Computed values

According to r²SCAN, tetragonal La3Hg2 (I4/mmm) has a magnetization M of 0.31 μB per atom.
According to r²SCAN, tetragonal BaIr4Si4 (I4/m) has an enthalpy of formation of -0.83 eV per atom.
According to r2SCAN+U, CoMnTeO6 (P42nm) has an average net Bader charge per Co atom of 1.51 e, an average net Bader charge per Mn atom of 2.05 e, an average net Bader charge per Te atom of 3.42 e and an average net Bader charge per O atom of -1.16 e.
At the r²SCAN level, orthorhombic RbSbB2O6 (Pmn21) shows a mass density of 4.04 g/cm^3.
According to r²SCAN, orthorhombic YNiIn2 (Cmcm) has a ρλ along the worst axis of 30.2 ×10⁻¹⁶ Ω m².
According to r2SCAN+rVV10, K2PtAs2Se6 (P-3) has a shortest As–Se bond length of 2.41 Å, a shortest Pt–Se bond length of 2.52 Å and a shortest K–As bond length of 3.29 Å.
At the HSE06 level, NaPbClF2 (Cmcm) shows a calculated band gap Eg of 5.31 eV.
According to r2SCAN+rVV10, orthorhombic SmYS2Br2 (Pmm2) has a conduction-band effective mass of 0.98 mₑ.
At the r²SCAN level, Hf6FeSn2 (P-62m) shows a K0 of 123 GPa.
According to r²SCAN, Nb3Se4 (P63/m) has a principal EFG component Vzz at the Nb site of -3.98 ×10²¹ V/m², an electric field gradient asymmetry η at the niobium nucleus of 0.37, a Nb quadrupolar coupling constant CQ (absolute value) of 30.8 MHz and a highest-frequency Nb NQR line of 5.08 MHz.
At the r²SCAN level, hexagonal Hf6MoSb2 (P-62m) shows an optical absorption per unit volume of a small spherical particle in water between 400 and 700 nm of 14 μm²/μm³ and an optical absorption per unit volume of a small spherical particle in water between 700 and 1350 nm of 4.7 μm²/μm³.
According to r²SCAN, layered perovskite Pr2Ti2O7 has a bulk modulus of 149 GPa.
At the r²SCAN level, rhombohedral ThMgIr2H6 (R-3m) shows a shortest Ir–H bond length of 1.64 Å, a shortest Mg–H bond length of 2.09 Å and a shortest Th–H bond length of 2.50 Å.
At the r²SCAN level, TaNiPd6 (I4/mmm) shows an elastic modulus c11 of 271 GPa, an elastic modulus c12 of 166 GPa, an elastic modulus c13 of 162 GPa, an elastic modulus c33 of 272 GPa, an elastic modulus c44 of 95.9 GPa and an elastic modulus c66 of 111 GPa.
At the r²SCAN level, orthorhombic MgAg8Sn2 (Immm) shows an electronic density of states at the Fermi level N(EF) of 0.31 per eV per atom.
According to r²SCAN, La2RhIn8 (P4/mmm) has an imaginary dielectric function ε2 (interband only) at 3 eV of 9.5 and an imaginary dielectric function ε2 (interband only) at 5 eV of 7.9.
According to r2SCAN+rVV10, monoclinic PtCrTe4 (P2/m) has a logarithmic derivative of the magnetic moment with respect to volume of 0.35 and a bulk modulus of 42.5 GPa.
According to r²SCAN, orthorhombic YPdAs (Pnma) has a K0 of 115 GPa.
At the r2SCAN+rVV10 level, monoclinic C14H12CdN4O5S2 (C2/c) shows a mean Cd Bader volume of 15.5 Å³, a mean C Bader volume of 9.6 Å³, a mean O Bader volume of 17.8 Å³, a mean N Bader volume of 16.5 Å³, a mean H Bader volume of 4.5 Å³ and a mean S Bader volume of 30.7 Å³.
At the r²SCAN level, orthorhombic Cu2S (Imm2) shows a PDOS(EF) of copper 3d orbitals per eV per atom of Cu of 0.003 and a PDOS(EF) of sulfur 3p orbitals per eV per atom of S of 0.006.
According to r2SCAN+U, hexagonal AgNi2AuO4 (P-6m2) has an electronic density of states at the Fermi level N(EF) of 0.44 per eV per atom.
At the HSE06 level, rhombohedral Tl2FeHfO6 (R3) shows a calculated band gap Eg of 0.25 eV.
At the r²SCAN level, hexagonal Zr3NiRhPtAl3 (P-6) shows a mean ε2 over 800–2500 nm (interband only, no Drude term) of 30.
According to r²SCAN, cubic TiCoRuGa (F-43m) has a Ga 4s PDOS per atom integrated over occupied states of 1.2, a centroid of the occupied Ga 4s PDOS (EF = 0) of -7.85 eV, a Ga 4p PDOS per atom integrated over occupied states of 2.5 and a centroid of the occupied Ga 4p PDOS (EF = 0) of -3.95 eV.